Simulation summary

With HSE06 (partly with r2SCAN force constants) + T-matrix and Boltzmann transport, we obtain for an As dopant on a Zn site (As_Zn) in ZnTe (space group #216) (charge +1, no free-carrier scattering, 1e20 defects/cm³) (remark: the same calculation in r2SCAN missed its lab check on dopants that give free carriers; the defect's scattering is probably a little low; from a small supercell, whose images affect the defect strongly) a lattice contribution to thermal conductivity at room temperature including boundary scattering with L_b = 20 nm of 2.28 W/(m·K), a lattice contribution to thermal conductivity at room temperature including boundary scattering with L_b = 100 nm of 4.10 W/(m·K) and a lattice contribution to thermal conductivity at room temperature including boundary scattering with L_b = 1000 nm of 6.41 W/(m·K).
With PBEsol (partly with r2SCAN force constants) + T-matrix and Boltzmann transport, we obtain for a Fe dopant on an In site (Fe_In) in GaInZnO4 (space group #160) (ordered model, charge +2, 3 unpaired electrons, no free-carrier scattering, 1e20 defects/cm³) (remark: the same calculation in r2SCAN missed its lab check on dopants that give free carriers; the defect's scattering is probably a little low; leaves out scattering by the defect's spin or reorientation; the change in the bonds probably reaches beyond the atoms calculated; the real, disordered material conducts heat much less well) a lattice thermal conductivity along the c axis at room temperature of 14.0 W/(m·K).
Calculations on interstitial Co in alpha-Al2O3 (space group R-3c) (charge +1, 2 unpaired electrons, no free-carrier scattering, 1e20 defects/cm³, averaged over directions) with PBEsol (partly with r2SCAN force constants) + T-matrix and Boltzmann transport (remark: the same calculation in r2SCAN missed its lab check on dopants that give free carriers; the defect's scattering is probably a little low; leaves out scattering by the defect's spin or reorientation) yield a lattice thermal conductivity κ_L at room temperature with the defect modeled as a massless force-constant perturbation of 30.4 W/(m·K).
Calculations on Pt on Ga's site in wurtzite GaN (space group P63mc) (charge -1, 2 unpaired electrons, no free-carrier scattering, 1e20 defects/cm³) with r2SCAN + T-matrix and Boltzmann transport (remark: this method missed its lab check on dopants that give free carriers; the defect's scattering is probably a little low; leaves out scattering by the defect's spin or reorientation) yield a 300 K lattice thermal conductivity k_⊥c of 64.3 W/(m·K) and a lattice thermal conductivity along the c axis at room temperature of 65.6 W/(m·K).
Calculations on a Cd dopant on a C site (Cd_C) in 4H-SiC (4H polytype, hexagonal (h) C site, neutral, 2 unpaired electrons, 1e20 defects/cm³, averaged over directions) with r2SCAN + T-matrix and Boltzmann transport (remark: this method missed its lab check; leaves out scattering by the defect's spin or reorientation) yield a lattice contribution to thermal conductivity at room temperature including boundary scattering with L_b = 20 nm of 22.3 W/(m·K), a lattice contribution to thermal conductivity at room temperature including boundary scattering with L_b = 100 nm of 42.7 W/(m·K) and a lattice contribution to thermal conductivity at room temperature including boundary scattering with L_b = 1000 nm of 64.4 W/(m·K).
Calculations on a Mo dopant on a Ga site (Mo_Ga) in monoclinic Ga2O3 (tetrahedral Ga site, charge +1, 2 unpaired electrons, no free-carrier scattering, 1e20 defects/cm³, averaged over directions) with r2SCAN + T-matrix and Boltzmann transport (remark: this method missed its lab check on dopants that give free carriers; leaves out scattering by the defect's spin or reorientation) yield a lattice thermal conductivity at room temperature with defect scattering from the mass difference only of 18.4 W/(m·K).
Calculations on Ru on In's site in bixbyite In2O3 (space group Ia-3) (S6-symmetric In site, charge +2, 3 unpaired electrons, no free-carrier scattering, 1e20 defects/cm³) with r2SCAN + T-matrix and Boltzmann transport (remark: this method missed its lab check on dopants that give free carriers; leaves out scattering by the defect's spin or reorientation; the change in the bonds probably reaches beyond the atoms calculated) yield a lattice thermal conductivity at room temperature with defect scattering from the mass difference only of 13.4 W/(m·K).
Calculations on a Pb dopant on a Si site (Pb_Si) in β-Si3N4 (space group #176) (neutral, 1e20 defects/cm³, averaged over directions) with PBEsol (partly with r2SCAN force constants) + T-matrix and Boltzmann transport (remark: the same calculation in r2SCAN missed its lab check; this method makes the pure crystal's conductivity far too high) yield a lattice thermal conductivity at room temperature with defect scattering from the mass difference only of 56.0 W/(m·K) and a phonon thermal conductivity at room temperature with defect-induced force-constant changes but no mass difference of 81.3 W/(m·K).
Calculations on an interstitial C atom (C_i) in zincite (ZnO) (charge +1, 1 unpaired electron, no free-carrier scattering, 1e20 defects/cm³, averaged over directions) with PBEsol (partly with r2SCAN force constants) + T-matrix and Boltzmann transport (remark: the same calculation in r2SCAN missed its lab check on dopants that give free carriers; the defect's scattering is probably a little low; leaves out scattering by the defect's spin or reorientation; from a small supercell, whose images affect the defect strongly; rough, as an atom is too loosely held to be harmonic) yield a lattice thermal conductivity κ_L at room temperature with the defect modeled as a massless force-constant perturbation of 29.9 W/(m·K).
Calculations on a C dopant on an O site (C_O) in rutile SnO2 (charge -1, 1 unpaired electron, no free-carrier scattering, averaged over directions) with PBEsol (partly with r2SCAN force constants) + T-matrix and Boltzmann transport (remark: the same calculation in r2SCAN missed its lab check on dopants that give free carriers; the defect's scattering is probably a little low; leaves out scattering by the defect's spin or reorientation) yield a phononic thermal conductivity at room temperature with 1 × 10¹⁷ defects per cubic centimeter of 38.4 W/(m·K), a phonon thermal conductivity at room temperature and a defect density of 1 × 10¹⁸ cm⁻³ of 38.3 W/(m·K), a k_L (300 K, defect conc. 1e19 cm⁻³) of 37.9 W/(m·K), a k_ph (300 K, defect conc. 1e20 cm⁻³) of 34.5 W/(m·K) and a phonon heat conductivity for 1 × 10²¹ defects per cubic centimeter at room temperature of 22.0 W/(m·K).